Q: What does HSE06-D3(BJ)//r2SCAN+rVV10 give for the etch step *TiF2 + HF(g) → *TiF2-F + H (on 1 O) (HF splitting its H-F bond) on fluorine-covered rutile TiO2(110) slab with 5.2 atop and 5.2 bridge-site F atoms per nm² (before the step, one Ti at the site has bonded neighbors O at 1.86, 1.90, 1.90, 2.02 Å and F at 1.97, 1.97 Å, simulation cell area 1.15 nm²) (remark: not checked against measurements; other bonds change too; sensitive to the slab's thickness; the surface is metastable, as it has a lower form)?
A: The E_product − E_reactants for the same dissociation (reactants separated, product the lowest in energy found and possibly bonded otherwise than written) is -0.82 eV.

Task: estimate the HSE06-D3(BJ)//r2SCAN+rVV10 result for the etch step *PH + HI(g) → I (on 1 P) + *PH-H (HI splitting its H-I bond) on InP(100)-(2×2), ending in P dimers with one H each (1.39 nm² surface cell) (remark: not checked against measurements; other bonds change too).
Answer: E_product − E_reactants for the same dissociation (reactants separated, product the lowest in energy found and possibly bonded otherwise than written) -1.42 eV

Task: estimate the r2SCAN+rVV10 result for the etch step HCl(g) → Cl (on 2 Zr) + H (on 1 O) (HCl splitting its H-Cl bond, starting over Zr and O) on clean (001) face of ZrO2 in the monoclinic phase (1.07 nm² surface cell) (remark: not checked against measurements; other bonds change too; the surface is metastable, as it has a lower form).
Answer: energy of the same dissociation (from the separated reactants to its lowest product found, which may be bonded otherwise than in the equation) -2.74 eV

Q: What does r2SCAN+rVV10 give for the etch step *HfF2 + HF(g) → *HfF2-F + H (on 1 O) (HF splitting its H-F bond; once the site has reacted with 2 HF) on bare monoclinic HfO2(001) (1.06 nm² cell) (remark: not checked against measurements; other bonds change too; the surface is metastable, as it has a lower form)?
A: The E_product − E_reactants for the same dissociation (reactants separated, product the lowest in energy found and possibly bonded otherwise than written) is -1.70 eV.

Q: What does r2SCAN+rVV10 give for the etch step *GaCl2 + HF(g) → *GaCl2-F + H (on 1 N) (HF splitting its H-F bond) on GaN(0001), with three Cl for every four top Ga atoms (1.05 nm² cell) (remark: not checked against measurements; other bonds change too; the polar slab has an unscreened field)?
A: The E_product − E_reactants for the same dissociation (reactants separated, product the lowest in energy found and possibly bonded otherwise than written) is 0.31 eV.

Q: What does r2SCAN+rVV10 give for the etch step HF(g) → F (on 1 In) + H (on 1 O) (HF splitting its H-F bond, starting over Zn and O) on a-InGaZnO4, surface OH number density = 6.9 per nm² (1.16 nm² surface cell) (remark: not checked against measurements; one patch of a glass that a learned potential made; other bonds change too; the surface is metastable, as it has a lower form)?
A: The E_product − E_reactants for the same dissociation (reactants separated, product the lowest in energy found and possibly bonded otherwise than written) is -0.97 eV.

Task: estimate the HSE06-D3(BJ)//r2SCAN+rVV10 result for the etch step *AlF2 + HF(g) → *AlF2-F + H (on 1 O) (HF splitting its H-F bond) on fluorinated α-Al2O3(0001), with 5.1 terminal F and 5.1 bridging F per nm² (1.37 nm² surface cell) (remark: not checked against measurements; other bonds change too).
Answer: energy of the same dissociation (from the separated reactants to its lowest product found, which may be bonded otherwise than in the equation) -0.66 eV